Computed values

Σ3(111) molybdenum grain boundary with oxygen segregated to interstitial site 2 by PET-MAD (a learned potential) -> E_seg per defect -2.37 eV, GB energy -0.401 J m⁻², grain-boundary free volume 0.387 Å
substitutional Al on Si site 1 of plane 3, with 4 Si nearest neighbors, in sample 1 of an amorphous Ni0.50Si0.50 contact to Si by r2SCAN (VASP, relaxed) -> bulk-to-site segregation energy -0.751 eV, n-SBH change 0.333 eV, excess volume introduced by the dopant -2.56 Å^3